Si(100)(2×1)-H, one H atop each dimer atom, etch step (*Si)2(*SiH)Si(OH) + H2O(g) + NH3(g) → (*Si)2Si(OH)2 + *SiH2 + NH3(g) (H2O breaking the Si-Si dimer bond, with NH3 as the proton's relay), 1.18 nm² cell by ωB97M-V//r2SCAN+rVV10 (remark: not checked against measurements) -> E_ads of both molecules together before reaction (negative if bound) -0.86 eV, E_rxn, isolated reactants to isolated products -1.23 eV, reaction energy before product desorption, relative to the separated reactants -1.77 eV, E_des(product) 0.54 eV
melt-quenched amorphous InGaZnO4 (quench rate 3 K/ps), O atom (bonded to 2 In, 1 Ga and 1 Zn; 3.10 Å from the defect) at interstitial H (charge -1; as H on metal; nearest metals Zn at 1.6 Å, Zn at 1.8 Å, Ga at 3.0 Å, Zn at 3.4 Å and Zn at 3.4 Å) by LAK on r2SCAN geometries (remark: such values missed their lab check; a learned potential made the glass; usually not the lowest form at this charge; includes a lasting rearrangement of the glass) -> ¹⁷O quadrupole coupling C_Q (eQV_zz/h) -2.46 MHz
zinc-blende silicon carbide, carbon-site boron, charge -1, no free-carrier scattering, 1e20 defects/cm³ by HSE06 (partly with r2SCAN force constants) + T-matrix and Boltzmann transport (remark: the same calculation in r2SCAN missed its lab check on dopants that give free carriers; the defect's scattering is probably a little low; the change in the bonds probably reaches beyond the atoms calculated) -> k_L (T = 200 K) 854 W/(m·K), k_L (T = 400 K) 334 W/(m·K), k_L (T = 600 K) 208 W/(m·K)
α-quartz silicon dioxide, silicon-site silver, in its lowest form at each charge by HSE06 (remark: depends on the cell's size; not checked against measurements) -> lowest principal value of the elastic dipole tensor for q = -1, E_F = E_VBM (positive = expansive) -0.6 eV, intermediate principal component of the defect elastic dipole in charge state -1, Fermi energy at the valence-band maximum, positive for a defect that expands the host 1.5 eV, highest principal component of the elastic dipole tensor, P_max (charge state -1, Fermi level at the valence band maximum, positive for expansion of the host) 17.1 eV